{"formula": "ZnMgSSe", "sg": "P-4m2", "case": "(001) plane strained biaxially by +1%", "xc": "DFT (PBEsol)", "lowest optical phonon at the zone centre (negative if imaginary) [cm⁻¹]": 53.12, "mean electronic relative permittivity": 5.522, "long-wavelength refractive index (mean over directions)": 2.350, "birefringence (extraordinary less ordinary index)": -0.048}
{"formula": "HfTaSi", "sg": "Fmmm", "xc": "r2SCAN meta-GGA", "electron-phonon coupling constant λ": 0.380, "electrons' mean free path at 300 K [nm]": 5.460}